Ra3Gd2MoO9 (P-3m1) by r2SCAN meta-GGA => N$_v$ at 300 K 4.4e+19 per cm³, E(VB) − E(VB−1) in the spin channel of the valence-band maximum 0.00 eV, separation of the valence-band edges of the two spin channels 0.43 eV
Sr2ZnNi2(PO4)4 (P1) by r2SCAN+U => N$_v$ at 300 K 3.3e+20 per cm³, E(VB) − E(VB−1) in the spin channel of the valence-band maximum 0.21 eV, separation of the valence-band edges of the two spin channels 0.12 eV
C₅H₉EuN₂O₈ (C222₁) by HSE06 hybrid DFT => N$_v$ at 300 K 1.7e+20 per cm³
Eu$_2$O$_{12}$S$_3$ (R-3c, no. 167) by r2SCAN meta-GGA => N$_v$ at 300 K 5.4e+20 per cm³, E(VB) − E(VB−1) in the spin channel of the valence-band maximum 0.00 eV, separation of the valence-band edges of the two spin channels 0.20 eV
MgZnV2O6 (Cm) by r2SCAN+U => N$_v$ at 300 K 3.4e+20 per cm³, E(VB) − E(VB−1) in the spin channel of the valence-band maximum 0.09 eV, separation of the valence-band edges of the two spin channels 1.57 eV
Ba$_3$IrO$_6$Zn (C2/c, no. 15) by r2SCAN meta-GGA => N$_v$ at 300 K 7.7e+19 per cm³, E(VB) − E(VB−1) in the spin channel of the valence-band maximum 0.28 eV, separation of the valence-band edges of the two spin channels 0.18 eV
C$_{18}$H$_{38}$FeN$_{14}$Ni (P-1, no. 2) by r2SCAN+rVV10 => N$_v$ at 300 K 4.5e+20 per cm³, E(VB) − E(VB−1) in the spin channel of the valence-band maximum 0.16 eV, separation of the valence-band edges of the two spin channels 0.44 eV
CsF$_6$TiV (Imma, no. 74) by r2SCAN+U => N$_v$ at 300 K 2.2e+20 per cm³, E(VB) − E(VB−1) in the spin channel of the valence-band maximum 0.18 eV
Cs$_2$F$_7$Ti (C2/c, no. 15) by r2SCAN meta-GGA => N$_v$ at 300 K 1.1e+21 per cm³, E(VB) − E(VB−1) in the spin channel of the valence-band maximum 0.00 eV, separation of the valence-band edges of the two spin channels 0.18 eV
Br$_8$NpSrTl$_2$ (P2/m, no. 10) by r2SCAN+rVV10 => N$_v$ at 300 K 1.4e+20 per cm³, E(VB) − E(VB−1) in the spin channel of the valence-band maximum 0.02 eV, separation of the valence-band edges of the two spin channels 0.01 eV
Ba$_3$Cr$_2$O$_6$ (R-3c, no. 167) by r2SCAN+U => N$_v$ at 300 K 1.4e+21 per cm³, E(VB) − E(VB−1) in the spin channel of the valence-band maximum 0.00 eV, separation of the valence-band edges of the two spin channels 0.02 eV
Bi$_2$MnNiO$_6$ (R3, no. 146) by r2SCAN+U => N$_v$ at 300 K 2.7e+20 per cm³, E(VB) − E(VB−1) in the spin channel of the valence-band maximum 0.15 eV, separation of the valence-band edges of the two spin channels 0.09 eV
F$_6$MgMoRb (Imma, no. 74) by r2SCAN+U => N$_v$ at 300 K 2.4e+20 per cm³, E(VB) − E(VB−1) in the spin channel of the valence-band maximum 0.15 eV, separation of the valence-band edges of the two spin channels 2.66 eV
Fe$_5$O$_{12}$Tb$_3$ (Ia-3d, no. 230) by r2SCAN+U => N$_v$ at 300 K 7e+19 per cm³, E(VB) − E(VB−1) in the spin channel of the valence-band maximum 0.00 eV, separation of the valence-band edges of the two spin channels 0.12 eV
BaNi(SeO₃)₂ (#15) by r2SCAN+U => N$_v$ at 300 K 8.7e+19 per cm³, E(VB) − E(VB−1) in the spin channel of the valence-band maximum 0.00 eV, separation of the valence-band edges of the two spin channels 0.37 eV
AcMgO$_6$Pu (P312, no. 149) by r2SCAN meta-GGA => N$_v$ at 300 K 8.2e+19 per cm³, E(VB) − E(VB−1) in the spin channel of the valence-band maximum 0.44 eV, separation of the valence-band edges of the two spin channels 0.00 eV